Computed values

compound & symmetry & functional & elastic constant (C11) [GPa] & elastic constant (C12) [GPa] & elastic constant (C13) [GPa] & elastic constant (C22) [GPa] & elastic constant (C23) [GPa] & elastic constant (C33) [GPa] \\
\hline
Sr2CuAg & P2_1/m & DFT-r2SCAN & 43.6 & 22.4 & 17.7 & 53.6 & 23.2 & 48.7 \\